Simulation summary

hexagonal TiCo₆Si₆ [No. 191] by r2SCAN -> nearest neighbours (Co–Si) 2.31 Å, nearest neighbours (Si–Si) 2.38 Å, nearest neighbours (Ti–Si) 2.52 Å
triclinic Fe₅Ti₃O₁₂ [No. 1] by r²SCAN+U -> nearest neighbours (Ti–O) 1.83 Å, nearest neighbours (Fe–O) 1.92 Å